Calculated properties

r2SCAN meta-GGA gives Sn$_2$CSi [P3m1] (+1.2% [0001] uniaxial strain) a calculated E$_g$ of 0.00 eV.
GFN1-xTB (tight binding) predicts that WSSe [P-6m2] has a m$_e$* of 0.58 mₑ.
PET-OMat-S (machine-learned potential) predicts that RuAl3 [P-6m2] has a V/N of 15.4 Å³/atom.
PBEsol+U predicts that tetragonal SrHfO3 [I4/mcm] has a V/N of 13.4 Å³/atom.
DFT (PBEsol) gives ScBiFe$_2$O$_6$ [R3] ((0001)-plane biaxial strain: +4.5%, cell clamped out of plane) (remark: doubtful: the run may have ended in a false, metastable or unconverged electronic or spin state) a mean nearest-neighbour (NN) spacing of 2.027 Å, a shortest Bi–neighbor distance in the first coordination shell of 2.351 Å and a longest Bi bond length in the first coordination shell of 2.371 Å.
PET-OMat-S (machine-learned potential) gives wurtzite Si$_{0.5}$Ge$_{0.5}$ [P6$_3$mc] a ΔE$_f$ of 0.03 eV atom⁻¹.
DFT (PBEsol) predicts that SnC [P6$_3$mc] has a V/N of 15.9 Å³/atom.
DFT (PBE) gives ordered K$_{0.25}$Cs$_{0.75}$Br$_{0.25}$I$_{0.25}$Cl$_{0.5}$ [P4/mmm] a V/N of 48.1 Å³/atom.
DFT (PBE) predicts that FeMn$_2$CSn [P4/mmm] (remark: doubtful) has a magnetic moment of 0.73 μB/atom.
Stillinger-Weber (force field) predicts that Cd$_6$S$_2$SeTe$_3$ [Cm] (under biaxial strain of +2% in the (001) plane) has an E$_{strain}$ of 6.402 meV per atom and a ⟨σ$_∥$⟩ (tension positive) of 1.702 GPa.
PET-OMat-S (machine-learned potential) predicts that AgGaSn [I4mm] has a V/N of 21.3 Å³/atom.
DFT (PBE) gives RbZn$_4$As$_3$ [P4/mmm] (under biaxial strain of +1.5% in the (001) plane) an E$_{strain}$ of 2.585 meV per atom and a ⟨σ$_∥$⟩ (tension positive) of 1.135 GPa.